Task: estimate the rVV10 result for GeSc<sub>2</sub>Te<sub>4</sub> (R3m, no. 160).
Answer: crystal density 5.277 g/cm3, average nearest-neighbor distance 2.880 angstrom, a 4.140 angstrom, c lattice constant 42.79 angstrom and ⟨d⟩ from the Sc site to its 6 NNs 2.962 angstrom